Computed values

AgCuSnTe3 (#11), (0 1 0) facet, 4.3 Å film by HISS → calculated VBM–CBM gap 0.5 eV
Pt2CuAl3 (#115), substitutional Ge impurity at the Al site (Ge_{Al}) (next to 4 Pt), 1 in 12 by r²SCAN+SOC → density of states within about 0.4 eV of the Fermi energy 0.372 states/eV per atom
Nb2V3Fe (#166), substitutional Zn impurity at the Fe site (Zn_{Fe}), 1 in 4 by PBEsol → density of states within about 0.4 eV of the Fermi energy 1.009 states/eV per atom
Cs5CuSb2 (#166), (11-20) facet, 9.5 Å film by PBEsol → conduction band minimum below the vacuum level 2.0 eV
Li4Pt3Si (#155), substitutional Bi impurity at the Si site (Bi_{Si}), 1 in 4 by MS0 → density of states within about 0.4 eV of the Fermi energy 0.261 states/eV per atom
Ti5VC3 (#65), neutral Ti vacancy (Vac_{Ti}) (site 3 of 4), 36-atom cell by r²SCAN → density of states within about 0.4 eV of the Fermi energy 0.658 states/eV per atom
ordered Cd0.25Hg0.25Zn0.5Te (#6) by HSE06 → calculated largest energy gap near the Fermi level 1.227 eV, calculated E_gap (HOMO-LUMO) 1.227 eV
germanium disulfide (#7), substitutional Br impurity at the S site (Br_{S}) (site 7 of 12), 1 in 24 by LDA (remark: doubtful) → net spin magnetisation per cell 0.333 μ_B, largest single-site spin moment (m_max) 0.127 μ_B
Sc2AsO (#166) by r²SCAN+D3(BJ) → heat of formation -2.2 eV atom⁻¹
V4Cr (R-3m), (10-11) surface, 3.4 Å film by PBEsol → density of states within about 0.2 eV of the Fermi energy 1.318 states/eV per atom
Ti6AuAs2 (P31m), neutral Ti-on-As antisite, 27-atom cell by r²SCAN+SOC → density of states within about 0.4 eV of the Fermi energy 0.881 states/eV per atom
Ba2PdGe (#160), (11-20) facet, 9.0 Å film by WC → density of states within about 0.2 eV of the Fermi energy 0.607 states/eV per atom
Mo3Al8 (#12), (1 0 0) facet, 9.0 Å film by r²SCAN → nearest-neighbor distance averaged over all atoms 2.617 Å, distance between the top and bottom atomic planes of the slab 8.462 Å, minimum interatomic distance 2.556 Å
La2Pt4AlSi3 (#21), neutral Al self-interstitial (Al_{i}), 30-atom cell by HISS → density of states within about 0.4 eV of the Fermi energy 0.323 states/eV per atom
InAlSe3 (#160), two-dimensional crystal, 1 layer by TASK → calculated VBM–CBM gap 2.2 eV
KNaLiRhH6 (#216) by PET-OMAD-S (machine-learned potential) → heat of formation -0.4 eV atom⁻¹
Sc2AuGa3 (#156), neutral Sc self-interstitial (Sc_{i}), 36-atom cell, from the pure elements by r²SCAN → formation enthalpy 2.3 eV
NaLiCaMgBr6 (R3) by HSE06 → calculated VBM–CBM gap 5.5 eV
AgIn (#191) by HSE06 → density of states within about 0.4 eV of the Fermi energy 0.321 states/eV per atom
TiMoS4 (#8), two-dimensional crystal, 1 layer by rev-vdW-DF2 → cleavage energy Ecl 0.4 J m-2
Mn2ZrWO8 (#65), (0 1 0) facet, 3.5 Å film by HSE06 (remark: not the ground state) → calculated VBM–CBM gap 2.8 eV
Ti2CO (I41/amd) by r²SCAN → mean atomic volume 10 Å^3/atom
Pb3CdS2Te2 (#6), substitutional In impurity at the Pb site (In_{Pb}) (site 3 of 3), 16.7% In by PBEsol → calculated E_gap (HOMO-LUMO) 0.000 eV
Ti4MoC4 (#87), (0 0 1) facet, 4.3 Å film by r²SCAN → nearest-neighbor distance averaged over all atoms 2.069 Å, distance between the top and bottom atomic planes of the slab 2.269 Å, minimum interatomic distance 2.056 Å